Computed values

With r2SCAN+U, we obtain for NpNiAgO6 (P-31c, No. 163) a magnitude of ms(Ag) with SOC of 0.48 μB, a magnitude of ms(Ni) with SOC of 1.41 μB and a net μ_spin (SOC) of 0.28 μB per formula unit.